DFT results

We ran PET-OMat-S (machine-learned potential) on ordered Cs0.75Rb0.25Cl (#65) and found that its bulk modulus K is 12 GPa.